Calculated properties

(100) orthorhombic Rh2Pt surface [Pnma], 10.8 Å film by HSE12s (remark: doubtful: it includes the strain energy of another functional's geometry) => surface energy γ 2.27 J m-2
(010) orthorhombic Cr4Ni surface [Fmmm], 3.9 Å film by MEAM (force field) => surface energy γ 2.11 J m-2
hexagonal scandium monoselenide (ScSe) [P-6m2], (11-20) face, 12.6 Å film by r²SCAN+rVV10 => surface energy γ 1.03 J m-2
(110) cubic MgZrRuRh surface [F-43m], 4.5 Å film by r²SCAN => surface energy γ 1.93 J m-2
(100) tetragonal MgIrZn2 surface [I4/mmm], 3.8 Å film by r²SCAN+SOC (remark: doubtful: it includes the strain energy of another functional's geometry) => surface energy γ 1.20 J m-2
KCNSe [Pbcm], (010) surface, 13.4 Å film by PET-OMAD-S (machine-learned potential) => surface energy γ 0.17 J m-2
orthorhombic silver antimony disulfide (AgSbS2) [Pnma], (100) face, 12.3 Å film by HSEsol+SOC (remark: doubtful: it includes the strain energy of another functional's geometry) => surface energy γ 0.41 J m-2
(11-20) trigonal SrCaAu2Ga2 surface [P-3m1], 9.1 Å film by HISS (remark: doubtful: it includes the strain energy of another functional's geometry) => surface energy γ 0.93 J m-2
(010) orthorhombic Fe3B4 surface [Immm], 4.4 Å film by r²SCAN (remark: doubtful: it includes the strain energy of another functional's geometry) => surface energy γ 2.75 J m-2
(010) orthorhombic Fe5Ni6Cu surface [Cmmm], 15.8 Å film by r²SCAN => surface energy γ 2.52 J m-2
(110) cubic MnRh2Al surface [Fm-3m], 4.2 Å film by HSE06 (remark: doubtful: it includes the strain energy of another functional's geometry) => surface energy γ 2.04 J m-2
Ca2RuZn6 [P-3m1], (0001) surface, 11.6 Å film by LDA (remark: doubtful: it includes the strain energy of another functional's geometry) => surface energy γ 1.24 J m-2
(110) tetragonal Ba2IrAuGe surface [P4/nmm], 6.5 Å film by PBEsol => surface energy γ 0.63 J m-2
(110) tetragonal TaW5Mo4 surface [P4/mmm], 8.9 Å film by HSE06 (remark: doubtful: it includes the strain energy of another functional's geometry) => surface energy γ 3.54 J m-2
(001) monoclinic KNaZnSe2 surface [C2/c], 8.1 Å film by r²SCAN => surface energy γ 0.30 J m-2
BaTaSe3 [P63/mmc], (10-10) surface, 6.1 Å film by MACE-MPA-0 (machine-learned potential) => surface energy γ 0.17 J m-2
(001) monoclinic CoS2Cl2 surface [C2/m], 7.0 Å film by MACE-MPA-0 (machine-learned potential) => surface energy γ 0.18 J m-2
CdSnAsSb [R3m], (11-20) surface, 6.7 Å film by PBEsol => surface energy γ 0.50 J m-2
CoNi3 [R-3m], (11-20) surface, 7.3 Å film by r²SCAN => surface energy γ 2.53 J m-2
(110) tetragonal V8Ir surface [I4/mmm], 6.3 Å film by PBEsol => surface energy γ 3.19 J m-2
KTl2Br3 [Immm], (010) surface, 13.1 Å film by PET-OMat-S (machine-learned potential) => surface energy γ 0.07 J m-2
orthorhombic yttrium sesquitelluride (Y2Te3) [Fddd], (001) face, 19.3 Å film by WC (remark: doubtful: it includes the strain energy of another functional's geometry) => surface energy γ 0.40 J m-2
(11-20) rhombohedral FrLuSe2 surface [R-3m], 8.2 Å film by HSE06 => surface energy γ 0.38 J m-2
monoclinic sodium cyanamide (Na2CN2) [C2/m], (100) face, 9.5 Å film by r²SCAN => surface energy γ 0.68 J m-2